We ran a mean-field microkinetic model on rev-vdW-DF2 (worse than guessing on published processes) on thermal atomic layer deposition of W on W(110) from WOF₄ and HCOOH, with WOF₄ dosed first (doses: 10 Pa for 2 s then 100 Pa for 10 s, with 5 s purges) (remark: this model missed its lab check; saturation is unsure, as dense layers rebuild the surface; no growth of W, with solid W17O47 favoured; that may be false, as this functional puts deposition too far uphill) and found that its net number of W atoms deposited per unit area per cycle at 200 °C is 0.00 atoms/nm², its net number of W atoms deposited per unit area per cycle at 300 °C is 0.00 atoms/nm² and its net number of W atoms deposited per unit area per cycle at 400 °C is 0.00 atoms/nm².